Simulation summary

According to DFT (LDA), hexagonal Cu5Si (space group P-62m, #189) has an electronic density of states near the Fermi level (within about 0.2 eV) of 0.312 states/eV per atom. At the vdW-DF-C09 level, orthorhombic Ru2CuAl3 (space group Cmmm, #65) shows an electronic density of states near the Fermi level (within about 0.2 eV) of 0.320 states/eV per atom. At the DFT (LDA) level, BaMg2Cu (space group R3m) shows an electronic density of states near the Fermi level (within about 0.2 eV) of 0.675 states/eV per atom and a Fermi-surface average of v_F of 4.909 10⁵ m/s. According to r2SCAN+D3(BJ), trigonal HfTi2Te6 (space group P-31m, #162) has an electronic density of states near the Fermi level (within about 0.2 eV) of 0.399 states/eV per atom.